{"formula": "In4V2O7", "sg": "#164", "xc": "PET-MAD-S 1.6 (machine-learned potential)", "polycrystalline shear modulus in the Voigt-Reuss-Hill approximation [GPa]": 12.13, "Young's modulus (Voigt–Reuss–Hill average) [GPa]": 33.17, "elastic constant C11 [GPa]": 67.11, "elastic constant C12 [GPa]": 43.27, "elastic constant C13 [GPa]": 26.84, "elastic constant C33 [GPa]": 54.22}
{"formula": "FeAlN2O8", "sg": "#5", "xc": "PBE", "maximum local spin moment [Bohr magnetons]": 3.597}
{"formula": "InGaSe2", "sg": "#156", "case": "+1.5% (0001) biaxial strain, out-of-plane dimension fixed", "xc": "optB88-vdW", "orientationally averaged effective hole mass (harmonic average) [m_0]": 0.152}
{"formula": "MnFe2Ni2", "sg": "P4/mmm", "case": "-1.5% uniaxial strain along [001]", "xc": "PET-OMat-S (machine-learned potential)", "E(ε) − E(0) [meV atom⁻¹]": 1.092, "tension-positive uniaxial stress [GPa]": -2.039}
{"formula": "CoNiCu2", "sg": "#156", "xc": "rSCAN", "density of states N(E) averaged over approximately EF ± 0.2 eV [states/eV per atom]": 0.712, "average Fermi velocity [10⁵ m/s]": 4.069, "DOS spin polarization near EF [%]": -58.44, "maximum local spin moment [Bohr magnetons]": 1.980}
{"formula": "MoH", "sg": "#131", "xc": "SCAN", "density of states N(E) averaged over approximately EF ± 0.2 eV [states/eV per atom]": 0.482, "average Fermi velocity [10⁵ m/s]": 5.366}
{"formula": "Hg3STe2", "sg": "#119", "xc": "PBE", "remark": "doubtful", "elastic constant C44 [GPa]": 16.63, "isotropic Poisson ratio (VRH)": 0.357, "longitudinal wave speed cL in a polycrystal [km s⁻¹]": 2.714, "polycrystalline transverse sound velocity [km s⁻¹]": 1.279, "Debye characteristic temperature from elastic data [K]": 133.1}
{"formula": "Ge2BiGa3S8", "sg": "#21", "xc": "PBEsol", "remark": "doubtful: it includes the strain energy of another functional's geometry", "E_f [eV per atom]": -0.36}
{"formula": "K2PbWF12", "sg": "#65", "xc": "PET-MAD-S 1.6 (machine-learned potential)", "atomic volume [A^3/atom]": 18.0}
{"formula": "InGaP2", "sg": "#8", "case": "pressurized to 1 GPa", "xc": "PBE+D3", "theoretical band gap [eV]": 1.08, "experimental value": "Ga0.5In0.5P (alloy, F-43m) at ambient pressure: band gap = 1.92 eV (298 K, totally disordered alloy, near 1:1 Ga:In)"}
{"formula": "BaPI", "sg": "#9", "case": "under biaxial strain of -2.4% in the (100) plane", "xc": "PBEsol", "remark": "doubtful", "maximum first-shell bond length around barium [angstrom]": 3.549}
{"formula": "Sc2InN3", "sg": "#139", "xc": "LDA", "E_f [eV per atom]": -1.57}
{"formula": "LaYAl2O6", "sg": "#123", "xc": "r²SCAN", "density [g/cm3]": 6.028, "average distance from each atom to its closest neighbor [angstrom]": 2.010, "lattice parameter along the a axis [angstrom]": 3.733, "unit cell dimension c [angstrom]": 7.466, "mean distance between the aluminum site and the 6 closest atoms [angstrom]": 1.867}
{"formula": "WTeO6", "sg": "#99", "xc": "revTPSS", "E_f [eV per atom]": -1.36}
{"formula": "Sc3In2Al3N8", "sg": "#12", "case": "C2/m atomic arrangement with 67% mixed pairs", "xc": "PBEsol", "atomic volume [A^3/atom]": 10.6}
{"formula": "MgZnO2", "sg": "#187", "case": "under biaxial strain of -0.5% in the (10-10) plane", "xc": "PBEsol", "E(ε) − E(0) [meV atom⁻¹]": 0.338, "average of the two in-plane principal stresses (tension taken as positive) [GPa]": -0.836}